{"compound": "amorphous InGaZnO4 (a-InGaZnO4)", "system": "In atom (bonded to 5 O; 3.99 Å from the defect) at an O vacancy (charge 0; the missing O was bonded to 2 In and 1 Zn; nearest metals Zn at 1.7 Å, In at 1.8 Å, In at 2.2 Å, Zn at 2.7 Å and Zn at 3.1 Å)", "method": "LAK on r2SCAN geometries", "remark": "such values missed their lab check, which had only other elements; a learned potential made the glass", "¹¹⁵In NMR quadrupolar coupling parameter C_Q [MHz]": 318}
{"compound": "amorphous In-Ga-Zn oxide (In:Ga:Zn = 10:1:1)", "system": "In atom (bonded to 5 O; 3.57 Å from the defect) at interstitial H (charge -1; as a hydroxyl; nearest metals In at 2.6 Å, Zn at 2.6 Å, In at 2.7 Å, In at 2.8 Å and Zn at 2.9 Å)", "method": "LAK on r2SCAN geometries", "remark": "such values missed their lab check, which had only other elements; a learned potential made the glass; it may ionize in a larger cell; metals trap two of the electrons, and in HSE06 such forms are almost never as stable as charge +1", "¹¹⁵In NMR quadrupolar coupling parameter C_Q [MHz]": -263}
{"compound": "a-In-Ga-O (cation ratio In:Ga = 1:1)", "system": "In atom (bonded to 6 O; 3.28 Å from the defect) at interstitial H (charge -1; as a hydroxyl; nearest metals In at 2.4 Å, Ga at 2.5 Å, In at 2.5 Å, In at 2.7 Å and Ga at 3.0 Å)", "method": "HSE06 on r2SCAN geometries", "remark": "such values missed their lab check, which had only other elements; a learned potential made the glass; metals trap two of the electrons, and in HSE06 such forms are almost never as stable as charge +1; includes a lasting rearrangement of the glass", "¹¹⁵In NMR quadrupolar coupling parameter C_Q [MHz]": -334}
{"compound": "amorphous indium gallium zinc oxide with an atomic ratio of In:Ga:Zn = 3:2:1", "system": "In atom (bonded to 6 O at 2.10 to 2.45 Å), defect-free, quenched sample 2", "method": "LAK on r2SCAN geometries", "remark": "such values missed their lab check, which had only other elements; a learned potential made the glass", "¹¹⁵In NMR quadrupolar coupling parameter C_Q [MHz]": -244}
{"compound": "a-In-Ga-O (cation ratio In:Ga = 2:1)", "system": "In atom (bonded to 5 O at 2.06 to 2.45 Å), defect-free, quenched sample 1", "method": "r2SCAN with semicore states", "remark": "such values missed their lab check, which had only other elements; a learned potential made the glass", "¹¹⁵In NMR quadrupolar coupling parameter C_Q [MHz]": 287}
{"compound": "a-In-Zn-O (cation ratio In:Zn = 1:3)", "system": "In atom (bonded to 5 O; 3.82 Å from the defect) at an O vacancy (charge +2; the missing O was bonded to 2 In and 2 Zn; nearest metals In at 2.1 Å, Zn at 2.6 Å, Zn at 2.6 Å, In at 2.7 Å and Zn at 3.2 Å)", "method": "LAK on r2SCAN geometries", "remark": "such values missed their lab check, which had only other elements; a learned potential made the glass; includes a lasting rearrangement of the glass", "¹¹⁵In NMR quadrupolar coupling parameter C_Q [MHz]": 256}
{"compound": "amorphous indium gallium zinc oxide with an atomic ratio of In:Ga:Zn = 5:1:3", "system": "In atom (bonded to 5 O and 1 H; to 5 O without the defect; 2.06 Å from the defect) at interstitial H (charge -1; as H on metal; nearest metals In at 1.8 Å, In at 2.1 Å, Zn at 2.3 Å, In at 3.2 Å and In at 3.3 Å)", "method": "LAK on r2SCAN geometries", "remark": "such values missed their lab check, which had only other elements; a learned potential made the glass; usually not the lowest form at this charge; includes a lasting rearrangement of the glass", "¹¹⁵In NMR quadrupolar coupling parameter C_Q [MHz]": -132}
{"compound": "a-In-Ga-O (cation ratio In:Ga = 3:1)", "system": "In atom (bonded to 5 O; 2.31 Å from the defect) at an O vacancy (charge 0; the missing O was bonded to 4 In; nearest metals In at 1.8 Å, In at 2.2 Å, In at 2.3 Å, In at 2.4 Å and Ga at 3.6 Å)", "method": "LAK on r2SCAN geometries", "remark": "such values missed their lab check, which had only other elements; a learned potential made the glass", "¹¹⁵In NMR quadrupolar coupling parameter C_Q [MHz]": 233}